DFT results

- LiY2O3 (Immm): r²SCAN net magnetization 0.00 μB per atom
- SiN2S3O14 (P321): rev-vdW-DF2 net magnetization 0.00 μB per atom